Compound, Symmetry, Case, Functional, Remark, Result
rhombohedral Sc4Pt3Ga, R-3m, "(11-20) surface, film 11.6 angstroms in thickness", HSE06, -, density of states within about 0.2 eV of the Fermi energy 0.447 states/eV per atom
PtTa2Se6, C2/m, -, r2SCAN+D3(BJ), -, density of states within about 0.2 eV of the Fermi energy 0.153 states/eV per atom
tetragonal BaPt2Al2, P4/nmm, "(100) surface, film 11.1 angstroms in thickness", PBEsol+SOC, -, density of states within about 0.2 eV of the Fermi energy 0.533 states/eV per atom
cubic ScHfIrCu, F-43m, "(110) surface, film 11.4 angstroms in thickness", r2SCAN+D3(BJ), -, density of states within about 0.2 eV of the Fermi energy 0.644 states/eV per atom
ZrNiAl, P-62m, -, PBEsol, -, density of states within about 0.2 eV of the Fermi energy 0.531 states/eV per atom
Fe4Zn3, -, "film, in (001) orientation,, approximately 10 Å thick, {100} in cubic notation, with mercury replacing the outermost zinc", SCAN+rVV10, -, density of states within about 0.2 eV of the Fermi energy 0.584 states/eV per atom; spin polarization ratio near the Fermi energy -36.87 %; highest spin magnetic moment among all atomic sites 2.782 Bohr magnetons
orthorhombic MgNi5P2, Immm, -, BEEF-vdW, -, density of states within about 0.2 eV of the Fermi energy 0.593 states/eV per atom
YbPb3, -, "(111) film, about 8 Å thick, with In for the outermost Pb", r²SCAN, "doubtful: the average over energy may be far from the value at the Fermi level itself, and can even change the other way", density of states within about 0.2 eV of the Fermi energy 1.189 states/eV per atom
CaPd2Sn, Pmmn, "(100) surface, 11.4 Å film", PBEsol, -, density of states within about 0.2 eV of the Fermi energy 0.436 states/eV per atom
monoclinic Pd8SbSe2, C2/m, "(100) surface, film 20.9 angstroms in thickness", HSE06, -, density of states within about 0.2 eV of the Fermi energy 0.315 states/eV per atom
CoNiGe2, Pmn21, "(010) surface, 5.3 Å film", PBEsol, -, density of states within about 0.2 eV of the Fermi energy 1.019 states/eV per atom
rhombohedral LaFe2Si, R-3m, "(11-20) surface, film 8.1 angstroms in thickness", r2SCAN+rVV10, -, density of states within about 0.2 eV of the Fermi energy 0.775 states/eV per atom; spin polarization ratio near the Fermi energy -28.62 %; highest spin magnetic moment among all atomic sites 2.678 Bohr magnetons